Task: estimate the r2SCAN result for BaCdGe<sub>2</sub>Mg (No. 22).
Answer: theoretical band gap 0.00 eV

Q: What does AM05 give for Na<sub>2</sub>O<sub>4</sub>PTl (No. 121)?
A: The theoretical smallest direct gap is 3.563 eV.

Task: estimate the r2SCAN result for As<sub>3</sub>Ga<sub>2</sub>In<sub>5</sub>P<sub>4</sub> (No. 160).
Answer: volume 25.3 Å³/atom

Task: estimate the DD-r2SCANH result for CaS2 (I4/mcm).
Answer: theoretical smallest direct gap 3.592 eV

Q: What does r2SCAN give for β-wolfram (+1.5% biaxial strain in the (001) plane, other dimensions held) (remark: without LO-TO splitting)?
A: The highest zone-center phonon is 240 cm-1.

Q: What does vdW-DF-cx give for Br<sub>4</sub>Cs<sub>2</sub>I<sub>2</sub>MnSr (No. 139)?
A: The formation energy is -1.99 eV/atom.

Q: What does r2SCAN give for B<sub>2</sub>NP (No. 31)?
A: The hole mass (harmonic mean over directions) is 0.349 m_e.

Task: estimate the MACE-MPA-0 (machine-learned potential) result for C<sub>4</sub>Si<sub>3</sub>V (No. 8).
Answer: shear modulus (Hill average) 93.25 GPa, Young's modulus (Hill average) 240.0 GPa, Poisson's ratio (Hill average) 0.287, longitudinal speed of sound in a polycrystal 9.456 km/s, transverse speed of sound in a polycrystal 5.168 km/s and elastic Debye temperature 774.0 K

Q: What does HSEsol give for AlCuNiZr (No. 164)?
A: The theoretical band gap is 0.00 eV.

Task: estimate the HSE06 result for INaPbSe (No. 160).
Answer: theoretical band gap 2.63 eV

Q: What does MACE-MPA-0 (machine-learned potential) give for CdHg2ZnTe4 (Cm)?
A: The bulk modulus is 36 GPa.

Q: What does HISS give for Al<sub>2</sub>C (No. 164)?
A: The volume is 14.8 Å³/atom.

Task: estimate the PET-OMat-S (machine-learned potential) result for ordered KTaSe<sub>0.5</sub>S<sub>1.5</sub> (No. 156).
Answer: formation energy -1.06 eV/atom

Task: estimate the LDA result for beryllium peroxide (BeO<sub>2</sub>) (No. 205).
Answer: mean electronic relative permittivity 3.809, long-wavelength refractive index (mean over directions) 1.952 and birefringence (extraordinary less ordinary index) 0.000

Task: estimate the MACE-MPA-0 (machine-learned potential) result for TaTi2C2N (P3m1).
Answer: volume 10.3 Å³/atom

Q: What does optB88-vdW give for AgPtW<sub>6</sub> (No. 200)?
A: The formation energy is 0.27 eV/atom.